1. SiO2 film on the Si(111) substrate, Si atom (bonded to 1 H at 1.50 Å and 4 O at 1.65 to 1.78 Å; bonded to the added H; 5.1 Å into the amorphous SiO2 from the interface) at interstitial H (charge -1; 6.0 Å into the amorphous SiO2 from the interface) in a stack: PBEsol ΔSCF on HSE06 geometries (remark: atoms' shifts narrowly missed their lab check; one small model of the interface; the frozen core made Si's shifts 12% too large in test molecules) core-level Si 2p binding-energy shift (relative to the same atom without the defect) -1.90 eV, initial-state part of the Si 2p shift (relative to the same atom without the defect) -1.61 eV, final-state (screening) part of the Si 2p shift (relative to the same atom without the defect) -0.29 eV